Simulation summary

With HSEsol, we obtain for ordered Hf0.5Zr0.5RuSb (space group #115) a density of states within about 0.2 eV of the Fermi level of 0.997 states/eV per atom, a shear modulus (Hill average) of 44.39 GPa, a Young's modulus (Hill average) of 122.2 GPa, an elastic constant C11 of 211.4 GPa, an elastic constant C12 of 167.0 GPa and an elastic constant C13 of 118.9 GPa.

With PET-MAD-S 1.6 (machine-learned potential), we obtain for Cd6SeTe3S2 (space group #5) a volume of 25 Å³ per atom.

With DD-PBE0+SOC, we obtain for the gold aluminum selenide AuAlSe2 (space group #84) (at the lattice parameters of AgAlSe2) a calculated smallest direct gap of 4.386 eV.

With DFT-PBEsol, we obtain for ordered Cd0.25Zn0.75Se0.75Te0.25 (space group #8) a bulk modulus of 55 GPa.